Computed values

At the DFT-PBEsol level, WSe3 (Pm-3m) shows a mean atomic volume of 29.2 Å3/atom.